DFT results

Al3 Ru2 in I4/mmm, anti-site disordering, S = 0.90, where S = 1 is full order and S = 0 a random alloy, magnetic moments started ferromagnetic by DFT (PBEsol) (remark: relaxed without spin) -> site-averaged absolute magnetic moment 0.01 Bohr magnetons, largest local magnetic moment magnitude 1.15 Bohr magnetons
a-CoSi, melt-quenched, ferromagnetic initial moments by r²SCAN on PBEsol geometries (remark: this functional tends to overestimate metals' moments; a learned potential made the glass) -> mean on-site moment magnitude 0.16 Bohr magnetons, largest atomic moment (magnitude) 1.01 Bohr magnetons
amorphous Co50W50, melt-quenched, begun with parallel moments by r²SCAN on PBEsol geometries (remark: this functional tends to overestimate metals' moments; a learned potential made the glass) -> mean on-site moment magnitude 0.45 Bohr magnetons, largest atomic moment (magnitude) 1.60 Bohr magnetons
a-Ni54Al36N10, melt-quenched, ferromagnetic initial moments by r²SCAN on PBEsol geometries (remark: this functional tends to overestimate metals' moments; a learned potential made the glass) -> mean on-site moment magnitude 0.01 Bohr magnetons, largest atomic moment (magnitude) 0.66 Bohr magnetons
Al1 Sc1 in Pm-3m, anti-site disordering, S = 0.00, where S = 1 is full order and S = 0 a random alloy, magnetic moments started ferromagnetic by LDA on PBEsol geometries (remark: the lattice partly rebuilt itself on relaxing; a cell changed shape, which a film might not allow; relaxed without spin) -> site-averaged absolute magnetic moment 0.00 Bohr magnetons, largest local magnetic moment magnitude 0.00 Bohr magnetons